Simulation summary

With r²SCAN+U, we obtain for SrCaMn2O6 (Pmc21) an energy separation to the next valence band of the same spin of 0.00 eV.